First-principles data

Pt<sub>3</sub>Pd<sub>13</sub> in Amm2, neutral vacancy on the palladium sublattice (VPd) (site 6 of 7), 32-atom cell by SOGGA11 => density of states within about 0.4 eV of the Fermi level 1.644 states/eV per atom
Ba<sub>5</sub>Ag<sub>2</sub>Sn in Fmmm, neutral silver interstitial (Ag<sub>i</sub>), 32-atom cell by PBEsol => density of states within about 0.4 eV of the Fermi level 0.911 states/eV per atom
NaCl-type scandium monoselenide, chlorine substituting for selenium (ClSe), 1 in 16 by BEEF-vdW => density of states within about 0.4 eV of the Fermi level 0.707 states/eV per atom
CsRbHgF6 in P3m1, neutral native rubidium interstitial, 27-atom host supercell by r²SCAN (remark: doubtful: the average over energy may be far from the value at the Fermi level itself, and can even change the other way) => density of states within about 0.4 eV of the Fermi level 0.564 states/eV per atom
TiCo<sub>2</sub>NiSi<sub>5</sub> in P3m1, neutral vacancy on the nickel sublattice (VNi), 36-atom cell by r²SCAN => density of states within about 0.4 eV of the Fermi level 0.366 states/eV per atom
Ti<sub>3</sub>GaC in Cmmm, neutral titanium interstitial (Ti<sub>i</sub>), 30-atom cell by HISS (remark: doubtful: the average over energy may be far from the value at the Fermi level itself, and can even change the other way) => density of states within about 0.4 eV of the Fermi level 0.407 states/eV per atom
A15 Nb<sub>3</sub>Au, germanium substituting for gold (GeAu), 1 in 8 by r2SCAN+rVV10 => density of states within about 0.4 eV of the Fermi level 1.076 states/eV per atom
Ti2WIn in P4/mmm, neutral In vacancy, 32-atom cell by r²SCAN => density of states within about 0.4 eV of the Fermi level 0.680 states/eV per atom
C15 TiCo2 in Fd-3m, Ce substituting for Ti, 1 in 8 by TM => density of states within about 0.4 eV of the Fermi level 1.412 states/eV per atom
Nb<sub>9</sub>Pd<sub>25</sub>Au<sub>2</sub> in C2, far pair by r2SCAN+SOC => density of states within about 0.4 eV of the Fermi level 0.496 states/eV per atom
Mg3Y3IrPt2 in P31m, neutral Ir interstitial, 27-atom cell by mBEEF => density of states within about 0.4 eV of the Fermi level 0.575 states/eV per atom
Ru<sub>4</sub>Co<sub>3</sub>NiAl<sub>8</sub> in I4/mmm by AM05 => density of states within about 0.4 eV of the Fermi level 0.601 states/eV per atom
BaYAgIn in Imm2 by PBEsol => density of states within about 0.4 eV of the Fermi level 0.745 states/eV per atom
ordered Ta<sub>0.5</sub>Nb<sub>0.5</sub>Pd<sub>5</sub>Ag<sub>2</sub> in Cmmm by r2SCAN+SOC => density of states within about 0.4 eV of the Fermi level 0.424 states/eV per atom
1T-vanadium disulfide in P-3m1, tellurium substituting for vanadium (Te<sub>V</sub>), 25% Te by mBEEF => density of states within about 0.4 eV of the Fermi level 0.346 states/eV per atom, spin polarisation near the Fermi level 75.87 %, net spin moment of the cell 3 μB, largest spin moment on one atom 1.494 μB
Sc<sub>2</sub>Cu<sub>10</sub>Ga<sub>13</sub>Si in Cm by vdW-DF3-opt1 => density of states within about 0.4 eV of the Fermi level 0.276 states/eV per atom